Simulation summary

hybrid DFT (HSE06) gives a nanosheet of Bi2SeTe2 an ionization potential of 5.75 eV.
PET-OMat-S (machine-learned potential) gives Ni2SeS (P-6m2) (1 + 1 superlattice) a V/N of 14.4 Å³/atom.
PET-OMat-S (machine-learned potential) gives MoWN2 (P3m1) (4 + 4 superlattice) a V/N of 10.2 Å³/atom.
DFT (PBE) gives Pd2NiPtGe4 (Pm, No. 6) (2 + 2 superlattice) an electronic DOS in a window of about ±0.4 eV centered on the Fermi energy of 0.284 states/eV per atom.
DFT (r2SCAN) predicts that TiWSeS (P3m1, No. 156) has a V/N of 15.5 Å³/atom.
mBJ predicts that ZrSnS2Se2 (C2, No. 5) (1 + 1 superlattice) has an electron band mass of 0.73 mₑ.
DFT (r2SCAN) gives SnPbCSi (Pmm2, No. 25) (1 + 1 superlattice) an average distance from Pb to its 4 nearest neighbors of 2.512 Å.
DFT-LDA predicts that a nanosheet of SbGaSe2S (two layers, parallel, Se over S) (remark: doubtful) has an ionization potential of 5.32 eV.
EAM (force field) predicts that CoPd2Ni2 (R3m, No. 160) has a V/N of 12.8 Å³/atom.
DFT-LDA predicts that Ti2SSe2Te (Pm) has a V/N of 21.6 Å³/atom.
HSE06@PBE gives SrZnF4 (P4/mmm, No. 123) a calculated E_g of 6.27 eV.
MACE-MPA-0 (machine-learned potential) gives TaWSiGe (Pmm2) (1 + 1 superlattice) (remark: doubtful: it relaxed to a cell whose proportions differ from the given one's by over 8%) a bulk modulus K of 178 GPa.
PBE+D3(BJ) gives a nanosheet of SnSe2 (two layers, parallel, Se over Se) an ionization potential of 5.93 eV.
PBE+D3(BJ) gives a nanosheet of ordered In0.5Ga0.5Se (two layers, parallel, Se over Se) (remark: doubtful) an electron affinity of 4.58 eV.
TPSS predicts that ordered Zr0.5Ti0.5Ge (Pmma, No. 51) (remark: doubtful: it includes the strain energy of another functional's geometry) has an enthalpy of formation of -0.60 eV atom⁻¹.
DFT-LDA gives GaAlNAs (P3m1) an electronic DOS in a window of about ±0.4 eV centered on the Fermi energy of 0.152 states/eV per atom.
DFT (PBEsol) predicts that Li2Ag4SnGe (P4/nmm) (2 + 2 superlattice) has a V/N of 16.6 Å³/atom.
SevenNet-0 (machine-learned potential) predicts that CoAgCu2 (I4/mmm, No. 139) (remark: not the ground state; doubtful: it relaxed to a cell whose proportions differ from the given one's by over 8%) has a G_H of 18.94 GPa, a Hill-averaged Young's modulus of 54.14 GPa, an elastic constant C11 of 167.9 GPa, an elastic constant C12 of 94.52 GPa, an elastic constant C13 of 125.7 GPa and an elastic constant C33 of 125.9 GPa.
rev-vdW-DF2 predicts that a sheet of PbSb2Te4 (two layers, parallel, Te over a deeper Te) has a lattice parameter along the a axis of 4.375 Å, a mean nearest-neighbour (NN) spacing of 3.102 Å, a distance between the outermost atomic planes of 25.21 Å and a vertical separation of the two layer centers of 13.97 Å.
DFT-LDA predicts that a nanosheet of TiSe2 (remark: doubtful: it includes the strain energy of another functional's geometry) has an enthalpy of formation of -1.07 eV atom⁻¹.
PBE+D3(BJ) predicts that a nanosheet of MoSSe (two layers, parallel, S over a hollow) (remark: doubtful) has an electron affinity of 3.59 eV.
PET-MAD-S 1.6 (machine-learned potential) gives LiAgF2 (P63/mmc) a V/N of 11.0 Å³/atom.
rev-vdW-DF2 gives a sheet of SnSb2Te4 (two layers, parallel, Te over a deeper Te) a lattice parameter along the a axis of 4.351 Å, a mean nearest-neighbour (NN) spacing of 3.078 Å, a distance between the outermost atomic planes of 24.99 Å and a vertical separation of the two layer centers of 13.87 Å.
optB88-vdW predicts that ordered PbSnSTe0.5Se0.5 (Pc, No. 7) (2 + 2 superlattice) (remark: doubtful) has a direction-averaged hole mass m_h (harmonic mean) of 0.163 mₑ.